Q: What does r²SCAN+rVV10//rev-vdW-DF2 give for the formation of OOH* and H* from H2O2* on the Mo(110) slab with Cp preadsorbed at a surface density of 2.3 nm⁻² (supercell area of 1.75 nm²) (remark: the same calculation in rev-vdW-DF2 missed its lab check on clean surfaces' barriers; only an estimate, as no saddle converged; a reactant or product has no intact minimum)?
A: The transition-state energy referenced to the vapor-phase reactant is -1.71 eV.

Task: estimate the r²SCAN+rVV10//rev-vdW-DF2 result for HCHO(a) → CH2(a) + O(a) on Ru(0001) precovered with 1.3 2,3-dimethylbutadiene/nm² (1.59 nm² cell, dmbd: 2,3-dimethylbutadiene) (remark: the same calculation in rev-vdW-DF2 missed its lab check on clean surfaces' barriers; any barrier to entering the layer is left out).
Answer: transition-state energy referenced to the vapor-phase reactant -0.69 eV